compound  system  method  remark  result
SiO2 on Si(001) under 1.5% biaxial tension  Si dangling bond (backed by three Si, a centre of the Pb family) near the interface, distance from interface 1 into the Si: 0.9 Å  HISS  one site in one model; the same calculation in HSE06 failed its lab check  transition level above valence band of Si (0/-1) 1.14 eV
O vacancy near the interface in HfO2/SiO2/Si(001)  Hf-coordinated site (CN = 3) in a-HfO2, d = 1.1 Å from interface 2, the first SiO2/HfO2 junction  r2SCAN  one site in one model; a metastable level in HSE06; the same calculation in HSE06 missed its lab check  transition level above valence band of Si (+1/0) 0.70 eV